Computed values

[HSE06-D3(BJ)//r2SCAN+rVV10] amorphous HfF4, reaction Hf* + 4 F* + H(Me2amd)(g) → Hf vacancy + HfF3(Me2amd)(g) + HF(g) (Me2amd = N,N'-dimethylacetamidinate) at a top Hf atom (originally bonded to 6 F), 1.39 nm² cell (remark: r2SCAN+rVV10 missed its lab check on which materials etch; one site of one small amorphous model): ΔE_rxn per atom removed (overall reaction) = 2.86 eV
[r2SCAN+rVV10] GaF3(01-12) surface at its five-coordinated site, reaction Ga* + 3 F* + 2 CH4(g) → Ga vacancy + GaF(CH3)2(g) + 2 HF(g) at a top Ga atom (originally bonded to 5 F), 2.01 nm² cell (remark: this method missed its lab check on which materials etch): ΔE_rxn per atom removed (overall reaction) = 6.38 eV
[ωB97M-V//r2SCAN+rVV10] fluorinated bixbyite In2O3(111), F areal density 3.4 × 10¹⁴ cm⁻², reaction In* + 3 F* + H(Me2amd)(g) → In vacancy + InF2(Me2amd)(g) + HF(g) (Me2amd = N,N'-dimethylacetamidinate) at a top In atom (originally bonded to 3 O and 3 F), 1.78 nm² cell (remark: r2SCAN+rVV10 missed its lab check on which materials etch): ΔE_rxn per atom removed (overall reaction) = 5.91 eV
[r2SCAN+rVV10] solid Ga2O3 in C2/m, etch reaction 1/2 Ga2O3(s) + 3 H(Me2amd)(g) → Ga(Me2amd)3(g) + 1.5 H2O(g) (Me2amd = N,N'-dimethylacetamidinate): ΔE_rxn per atom removed (overall reaction) = 1.28 eV
[r2SCAN+rVV10] chlorinated m-HfO2(-111) with 9.2 Cl/nm², reaction Hf* + 4 Cl* + 2 PEt3(g) → Hf vacancy + HfCl4(PEt3)2(g) at a top Hf atom (originally bonded to 4 O and 3 Cl), 1.31 nm² cell (remark: not checked against measurements; includes the strain of a crowded layer; may include a rearrangement of the surface): ΔE_rxn per atom removed (overall reaction) = -0.63 eV
[ωB97M-V//r2SCAN+rVV10] solid AlF3 in R-3c, etch reaction AlF3(s) + NMe3(g) → AlF3(NMe3)(g) (remark: only r2SCAN+rVV10 has a lab check's verdict): ΔE_rxn per atom removed (overall reaction) = 1.19 eV
[r2SCAN+rVV10] bulk La2O3 in P-3m1, etch reaction 1/2 La2O3(s) + 3 HCl(g) + 2 PMe3(g) → LaCl3(PMe3)2(g) + 1.5 H2O(g) (remark: the last uptake includes an O atom's return to its site): ΔE_rxn per atom removed (overall reaction) = -1.72 eV
[RPBE//r2SCAN+rVV10] ZnF2 (110) surface, reaction Zn* + 2 F* + 2 CH4(g) → Zn vacancy + Zn(CH3)2(g) + 2 HF(g) at a top Zn atom (originally bonded to 5 F), 1.65 nm² cell (remark: r2SCAN+rVV10 missed its lab check on which materials etch): ΔE_rxn per atom removed (overall reaction) = 3.52 eV